* the reaction Ru(CO)2* → Ru(CO)* + CO* on Ru/Si-terminated CsCl-type RuSi(110) precovered with 8.2 SiCl per nm², 0.97 nm² cell: optB88-vdW//rev-vdW-DF2 (remark: the same calculation in rev-vdW-DF2 missed its lab check on clean surfaces' barriers; the layer rearranges into a higher form than its reference, and a lower one may exist; the layer rearranges into a lower form than its reference; the layer has a lower arrangement that the search missed; the barrier may be too high, as the path starts above the reactants' lowest state; the surface itself rearranges; the search may have missed a lower arrangement of the layer; the layer is metastable; no saddle was found on the path) maximum of the proposed path's energy profile (separately adsorbed products set to zero) 3.15 eV